{"compound": "amorphous Ga-Zn oxide (Ga:Zn = 5:1)", "system": "O atom (bonded to 3 Ga at 1.86 to 1.98 Å), defect-free, quenched sample 3", "method": "r2SCAN", "remark": "such values missed their lab check; a learned potential made the glass; the sign means little, as η is near 1", "¹⁷O quadrupole coupling constant (C_Q) [MHz]": -5.04, "quadrupolar asymmetry parameter ηQ": 1}
{"compound": "wurtzite AlN", "system": "rhenium substituting for aluminum (Re_Al), charge -1, spin 5/2, about C3v symmetry, nucleus: N with 3 Al at 1.84 to 1.85 Å and 1 Re at 2.15 Å, 2.15 Å from the atom with the most spin, mean of 3 alike", "method": "DD-PBE0 on HSE06 geometries", "¹⁴N isotropic hyperfine coupling constant [MHz]": 2.12, "¹⁴N dipolar HFCC A_dip (A∥ = A_iso + 2A_dip) [MHz]": -0.19, "¹⁴N quadrupole coupling constant e²qQ/h [MHz]": 0.66, "∫(ρ↑ − ρ↓) dV over the atom's Voronoi cell [electrons]": 0.204}
{"compound": "wurtzite GaN", "space_group": "P6₃mc", "system": "cadmium-zinc pair (Cd_Ga–Zn_Ga), charge -1, spin 1/2, about C1 symmetry, nucleus: Ga with 4 N at 1.91 to 1.95 Å, 1.91 Å from the atom with the most spin", "method": "HSE06", "⁶⁹Ga quadrupolar coupling constant CQ [MHz]": -7.05, "electric field gradient asymmetry parameter": 0.63, "∫(ρ↑ − ρ↓) dV over the atom's Voronoi cell [electrons]": -0.005, "s-orbital spin population in the atom's PAW sphere [electrons]": -0.005, "p contribution to the site's PAW-sphere spin magnetisation [electrons]": -0.010, "d-orbital spin population in the atom's PAW sphere [electrons]": 0.008}
{"compound": "adsorbate-free Au(111)", "system": "O atom (in ClMoO2; bonded to Mo; one of 2 alike) of the adsorbed product of the step MoO2Cl2 → MoO2Cl* + Cl*, coverage 0.86 × 10¹⁴ cm⁻²", "method": "RPBE ΔSCF on r2SCAN+rVV10 geometries", "remark": "its lab check passed, but had no case like this; the real surface's full reconstruction is left out; the product may have lower forms", "binding energy of the O 1s photoemission line (zero at the Fermi level, calibrated using one measured line) [eV]": 529.77}
{"compound": "rutile TiO₂", "space_group": "P4₂/mnm", "system": "iron substituting for titanium (Fe_Ti), N↑ − N↓ equivalent to 5 μB at q = -1 and 4 μB at q = -2", "method": "DD-r2SCAN", "remark": "depends on the cell's size; such values missed their lab check", "Franck–Condon shift dFC in charge state -1, from the geometry of charge state -2 [eV]": 0.83, "Huang–Rhys factor on the q = -1 potential energy surface, starting from the q = -2 structure": 20, "accepting-mode phonon energy ħΩ for charge state -1, along the -1/-2 configuration coordinate [meV]": 33, "accepting-mode phonon energy ħΩ for charge state -2, along the -1/-2 configuration coordinate [meV]": 30}
{"compound": "ZrO₂", "space_group": "P2₁/c", "system": "monoclinic baddeleyite phase, a < b < c, β = 99°, [010] tension, all other stress components relaxed", "method": "r2SCAN", "true stress at 11.2% tensile strain [GPa]": 25.4, "true stress at 11.6% tensile strain [GPa]": 25.3, "true stress at 11.9% tensile strain [GPa]": 24.1}
{"compound": "α-cristobalite SiO₂ (101) with silanol number αOH = 4.9 nm⁻² (single silanols)", "system": "O atom (in C6H13O3V; bonded to C and V) of the adsorbed product of the step O-VO(OiPr)2* + H → O-VO(OiPr)(OCMe2)* + H2 (earlier: VO(OiPr)3 binds at O-H and loses OiPr as iPrOH), coverage 0.61 × 10¹⁴ cm⁻²", "method": "PBEsol ΔSCF on r2SCAN+rVV10 geometries", "remark": "its lab check passed, but had no case like this; the product may have lower forms; less sure, as electrons probably drifted into a level that the hole pulls down", "O 1s core-level binding energy (CLBE, from the surface's pre-adsorption vacuum level, aligned to one measured peak) [eV]": 538.05, "binding energy offset of the oxygen 1s photoemission peak from the substrate's own peak [eV]": 0.11}
{"compound": "Ga dangling bond (back-bonds to two As and one O) near Al₂O₃ on In₀.₅Ga₀.₅As(001) with a cation-terminated surface", "system": "0.5 Å into the In0.5Ga0.5As from interface 1, the upper cation-terminated (001) face of In0.5Ga0.5As against Al2O3, total charge 0, reaction: Ga• + HCl → Ga-Cl + H", "method": "r2SCAN+rVV10", "remark": "one path at one site in one model; an end point may not be fully relaxed; not checked against measurements", "reaction energy for infinitely separated reactants and products [eV]": 0.26}
{"compound": "Pb₂ZrTiO₆", "space_group": "R3m", "system": "rhodium substituting for zirconium (Rh_Zr)", "method": "r2SCAN", "nearest-neighbour Rh–O distance, charge state -1 [Å]": 2.02, "distance of the Rh atom from the lattice site, charge -1 [Å]": 0.21, "nearest-neighbour Rh–O distance, charge state -5 [Å]": 2.00, "distance of the Rh atom from the lattice site, charge -5 [Å]": 1.27}
{"compound": "amorphous Al₂O₃ with 7.2 OH groups/nm²", "system": "surface O atom (bonded to H and 2 Al, and to Zr of the adsorbate; donating an H bond to O; 1.2 Å below the adsorbate-free surface's top heavy atom) beside intact adsorbed Zr(NMe2)4, coverage 0.45 × 10¹⁴ cm⁻²", "method": "r2SCAN+rVV10", "remark": "one small patch, and a learned potential made the glass; the surface is metastable, as it has a lower form; at best metastable, as a reacted form is lower", "r(O-H) [Å]": 1.00, "minimum O–Al bond length [Å]": 1.91, "d_max(O–Al) [Å]": 1.97, "d(O–Zr_ads) [Å]": 2.55, "H···O distance of the donated hydrogen bond [Å]": 1.69}
{"compound": "bilayer of boron phosphide on WSSe (S-W-Se from the bottom) in AbA Bc stacking", "system": "bottom-up stacking notation, uppercase anions, strained into a commensurate 1×1 cell", "method": "rev-vdW-DF2", "remark": "not checked against measurements; sensitive to the choice of valence shells", "vdW gap d_vdW (atomic plane to atomic plane) [Å]": 3.353}
{"compound": "CH₃CH₂I* decomposition to CH₃CHI* and H* on the (111) face of iridium carrying 3.1 acetylacetonate groups per square nanometer", "system": "1.61 nm² cell, acac: acetylacetonate", "method": "RPBE//rev-vdW-DF2", "remark": "the layer rearranges into a higher form than its reference, and a lower one may exist; the layer rearranges into a lower form than its reference; the layer has a lower arrangement that the search missed; the search may have missed a lower arrangement of the layer", "reverse reaction barrier with respect to separately adsorbed products [eV]": 0.59}
{"compound": "fluorinated bixbyite In2O3(111), with 3.4 F per nm²", "system": "ligand transfer F* + AlCl(CH3)2 → CH3* + AlFCl(CH3), which hands CH3 to a top In atom (originally bonded to 3 O and 3 F; already with 1 CH3 in place of as many F), 1.78 nm² cell", "method": "HSE06-D3(BJ)//r2SCAN+rVV10", "remark": "not checked against measurements; the ligand ends on another atom", "ΔE_rxn (separated reactants → separated products) [eV]": -0.42}
{"compound": "Rh in place of one Al atom in the top plane of the Al-terminated Al3Ti(110) surface", "method": "BEEF-vdW on rescaled rev-vdW-DF2 geometries", "remark": "the same calculation in rev-vdW-DF2 missed its lab check on pure metals", "ΔE_sub (Rh from Rh(s), Al to Al(s)) [eV]": -0.27, "ΔE_seg (this site minus the equivalent site at 5.4 Å depth) [eV]": -0.01}
{"compound": "gaseous AlCl(OMe)", "system": "name: chloro(methoxo)aluminium", "method": "G0W0@ωB97X-D3(BJ)//ωB97X-D3(BJ)", "remark": "not checked against measurements", "binding energy of occupied level 1, counted from the highest, with levels of like energy grouped [eV]": 8.9, "binding energy of occupied level 2, counted from the highest, with levels of like energy grouped [eV]": 11.2, "binding energy of occupied level 3, counted from the highest, with levels of like energy grouped [eV]": 11.4, "binding energy of occupied level 4, counted from the highest, with levels of like energy grouped [eV]": 12.2, "binding energy of occupied level 5, counted from the highest, with levels of like energy grouped [eV]": 13.8, "binding energy of occupied level 6, counted from the highest, with levels of like energy grouped [eV]": 14.1}
{"compound": "hydroxylated hexagonal La2O3(0001), with 10.0 OH per nm²", "system": "reaction O-AlEt2* + H2O → O-AlEt(OH)* + C2H6 (co-reactant's ligand exchange; following O-H* + AlEt3 → O-AlEt2* + C2H6; the grafted Al is bonded to one O and one OH of the surface), 1.20 nm² cell", "method": "r2SCAN+rVV10", "remark": "the saddle covers only a later part of the step", "lower bound on ν‡ (imaginary mode, absolute value) [cm⁻¹]": 161}
{"compound": "polar orthorhombic (Pca21) Hf₀.₇₅Zr₀.₂₅O₂ with Gd on 12.5% of the cation sites and compensating vacancies on 3.12% of the O sites", "system": "mechanically free, single Hf₂₁Zr₇Gd₄O₆₂ SQS, monodomain, long axis as 1, polarization as 3, sign of P taken from the fluorite reference", "method": "r2SCAN+rVV10", "remark": "not checked against measurements", "piezoelectric coefficient e33 [C/m²]": -0.84, "piezoelectric coefficient e31 [C/m²]": -0.25, "piezoelectric coefficient e32 [C/m²]": -1.11, "piezoelectric coefficient e15 [C/m²]": 0.20, "piezoelectric coefficient e24 [C/m²]": 0.68}
{"compound": "non-crystalline silicon oxycarbide containing 9 atom % C but no H (simulation cell Si₄₂C₁₀O₆₄)", "system": "reaction Si-C + CH3OH → Si-OCH3 + H-C of one molecule with one Si-C bond, reactive Si–C bond of 1.97 Å, one chosen for a low product, attacked Si bound to 3 O and 1 C, leaving C bound to 4 Si, angles 100°, 110° and 111° to the bond", "method": "PBE0-D3(BJ) on r2SCAN+rVV10 geometries", "remark": "the glass is a bond-switching model", "theoretical band gap Eg at Γ of the pristine host (no molecule present) [eV]": 6.84, "theoretical HOMO–LUMO gap of the reactant-complex cell at Γ [eV]": 6.68, "theoretical HOMO–LUMO gap of the product cell at Γ [eV]": 6.72}
{"compound": "As vacancy near the pseudomorphic In₀.₅Al₀.₅As/In₀.₅Ga₀.₅As(001) interface", "system": "3.7 Å into In₀.₅Ga₀.₅As from interface no. 1, site having 2 Ga and 2 In atoms as bonding partners", "method": "HISS", "remark": "one site in one model; shallow levels aren't counted", "defect charge q stable over the whole In₀.₅Ga₀.₅As bandgap [e]": 1}
{"compound": "diffusion of the W vacancy along the coincidence interface of tetragonal WSi2(110) with N-terminated TiN(111)", "system": "4:9 lattice match, 0.2° rotation, strains of 1.2% and 0.4% in TiN", "method": "r2SCAN", "remark": "this method missed its lab check; an idealized interface", "migration energy along [1̄11] [eV]": 2.43, "lowest activation energy for migration along the boundary minus that in the bulk [eV]": -3.97, "migration barrier in the easiest direction minus the bulk's, plus the segregation energy [eV]": -6.78}
{"compound": "Ge(111) with a single hydrogen atom chemisorbed on each first-layer germanium atom", "system": "etch step (*Ge)GeH3 → *GeH + GeH2(g) (GeH2 leaving), 1.25 nm² surface cell", "method": "HSE06-D3(BJ)//r2SCAN+rVV10", "remark": "its k-points omit Γ, so the gap may be too wide; the saddle covers only part of the step", "theoretical electronic band gap of the thin slab in the transition structure, with surface states included [eV]": 1.83}
{"compound": "ordered Hf₀.₅Zr₀.₅O₂", "space_group": "Pc", "system": "strontium-vacancy pair (Sr_Hf–V_O), polar orthorhombic phase, alternating Hf/Zr (001) layers, charge state -2, O site coordinated by 2 Hf (2.04–2.13 Å) and 1 Zr (2.17 Å)", "method": "r2SCAN", "remark": "such values missed their lab check", "initial-state O 1s BE shift vs. pristine bulk (one atom, 2.4 Å from defect center) [eV]": -0.69, "initial-state O 1s BE shift vs. pristine bulk (one atom, 2.6 Å from defect center) [eV]": -0.56, "initial-state ΔEB(O 1s), defective minus perfect crystal, for a single atom 2.7 Å from the defect centre (lower signed value of 2 site types there) [eV]": -0.66, "initial-state ΔEB(O 1s) w.r.t. perfect crystal (one atom at r = 2.7 Å from defect center, higher-valued of 2 site types at this r) [eV]": -0.10, "initial-state O 1s BE shift vs. pristine bulk (one atom, 2.9 Å from defect center) [eV]": -0.70, "initial-state O 1s BE shift vs. pristine bulk (one atom, 3.0 Å from defect center) [eV]": -0.06}
{"compound": "β-Si3N4(0001) with 6.0 NH2 and 6.0 NH per nm², after 6.0 exchanges per nm² of NH2 for F", "system": "one impact of a neutral 25 eV Ar atom, incident along the normal, on a line that passes 0.14 Å from H 0.7 Å above the top and 0.53 Å from N 0.2 Å below the top, slab at 0 K", "method": "r2SCAN molecular dynamics", "remark": "not checked against measurements; one trajectory, not a mean", "exit angle of the scattered Ar from the surface normal [deg]": 22, "scattering angle θ of reflected argon (from the direction of incidence) [deg]": 158}
{"compound": "2 added Cl at a regular Si-Si bond near the nitridated SiO₂/Si(001) interface", "system": "1.2 Å from interface 1 on the Si side", "method": "TASK", "remark": "one site in one model; one charge is only metastable; includes a wider rearrangement of the stack; the defect moves or rebonds away from this site; the same calculation in HSE06 missed its lab check", "ε(+2/0) − E_VBM, Si [eV]": -0.32}